According to harmonic transition-state theory on RPBE//rev-vdW-DF2, the reaction Al(Cp)* → Al* + (Cp)* on Al/Rh-terminated RhAl(110) (remark: DFT didn't follow the whole path) has a log10(k_1/s⁻¹), forward step, T = 200 °C of -4.4, a log10(k_1/s⁻¹), forward step, T = 300 °C of -1.5, a log10(k_1/s⁻¹), forward step, T = 400 °C of 0.5, a log10 of the reverse reaction rate per site in s⁻¹ at unit coverages and 300 °C of 10.6 and a log₁₀ of the surface reaction probability per collision from the gas phase at 300 °C of 0.0.